DFT results

Cs2Rb2WSeO6 (P3) by PBE (remark: doubtful) -> electron effective mass m* 8.03 mₑ
SnGe2N4 (P2_1/m, #11) by PBE -> electron effective mass m* 0.18 mₑ
GeAsSe (Pnna, #52), free-standing 2D crystal, 1 ML by PBEsol+D3(BJ) -> electron effective mass m* 0.54 mₑ
Ag3TaSe4 (P-43m, #215) by PBE -> electron effective mass m* 0.51 mₑ
ordered Hg0.4Zn0.6S0.8Se0.2 (Imm2, #44) by PBEsol -> electron effective mass m* 0.07 mₑ
ordered K0.5Na0.25Li0.25TaO3 (Amm2, #38) by PBE (remark: doubtful) -> electron effective mass m* 0.46 mₑ
GeBiSbSe4 (R3m, #160) by optB88-vdW -> electron effective mass m* 0.17 mₑ
ordered Sc0.6Al0.4N (C2/m, #12) by PBEsol (remark: doubtful) -> electron effective mass m* 0.31 mₑ
Mg3AlBS6 (Pmn21) by PBE (remark: doubtful) -> electron effective mass m* 1.58 mₑ
ordered Ba2GeSe2Te0.5S1.5 (Pm, #6) by PBEsol (remark: doubtful) -> electron effective mass m* 0.39 mₑ
ordered MgScAl0.5Ga0.5O4 (Pm, #6) by PBEsol -> electron effective mass m* 0.44 mₑ
α-PtO2 (P-3m1) by LDA (VWN) -> electron effective mass m* 0.87 mₑ
rhombohedral antimony triiodide (R-3, #148), free-standing 2D crystal, 1 ML by LDA -> electron effective mass m* 0.32 mₑ
ordered W0.5Mo0.5S2 (Cm, #8), free-standing 2D crystal, 2 ML by r2SCAN+D3(BJ) -> electron effective mass m* 0.39 mₑ
Na2LiN3C3O3 (Cm, #8) by PBE -> electron effective mass m* 0.67 mₑ
Bi3SbSeTe5 (Cm, #8), free-standing 2D crystal, 3 ML by PBE+D3(BJ) -> electron effective mass m* 0.11 mₑ
TiSn2S6 (C2/m) by GLLB-SC -> electron effective mass m* 0.78 mₑ
CdMgCl4 (C2/m) by PBE+D3(BJ) -> electron effective mass m* 0.45 mₑ
Ge2Bi2S5 (Cm, #8) by mBJ -> electron effective mass m* 0.32 mₑ
CsRbSnBr2I4 (Cm, #8) by PBE -> electron effective mass m* 0.44 mₑ
BiSbSTe2, free-standing 2D crystal by SCAN -> electron effective mass m* 0.11 mₑ
KF (potassium fluoride) (Fm-3m, #225) by r2SCAN -> electron effective mass m* 0.55 mₑ
NaLi7HfO6 (P1, #1) by PBE -> electron effective mass m* 0.58 mₑ
SnGe2S5O (P1) by r2SCAN -> electron effective mass m* 0.47 mₑ
WMoO6 (Pmn21) by rev-vdW-DF2 -> electron effective mass m* 0.76 mₑ
LaScYSbO6 (R3, #146) by LDA (remark: doubtful) -> electron effective mass m* 1.97 mₑ
ordered Sc0.375Ga0.25Al0.375N (Pm, #6) by PBEsol -> electron effective mass m* 0.30 mₑ
PbMg2S3O12 (P6_3/m, #176) by LDA -> electron effective mass m* 1.64 mₑ
PdSeO3 (palladium selenite) (P2_1/m, #11), free-standing 2D crystal, 2 ML by optB88-vdW (remark: doubtful) -> electron effective mass m* 2.19 mₑ
ordered Bi2Se0.5S2.5 (P2_1/m, #11) by PBEsol -> electron effective mass m* 0.42 mₑ
ordered In0.5Al0.5P (Cm, #8) by r2SCAN (remark: doubtful) -> electron effective mass m* 0.36 mₑ
ordered SnS1.5Se0.5 (Cm, #8), free-standing 2D crystal, 2 ML by PBE+D3(BJ) (remark: doubtful) -> electron effective mass m* 0.37 mₑ